Simulation summary

Sr2VWO6 (C2/m) | r²SCAN+U | nearest-neighbour W–O distance 1.91 Å | nearest-neighbour V–O distance 1.97 Å | nearest-neighbour Sr–O distance 2.63 Å
RbNaPu2Cl8 (P2/m, #10) | r²SCAN+rVV10 | nearest-neighbour Pu–Cl distance 2.66 Å | nearest-neighbour Na–Cl distance 2.75 Å | nearest-neighbour Rb–Cl distance 3.11 Å
Cs3In2Br7 (I4/mmm, #139) | r²SCAN+rVV10 | nearest-neighbour In–Br distance 2.81 Å | nearest-neighbour Cs–Br distance 3.56 Å
Mg8Pt2In (C2/m, #12) | DFT-r2SCAN | nearest-neighbour Mg–Pt distance 2.60 Å | nearest-neighbour Mg–In distance 3.01 Å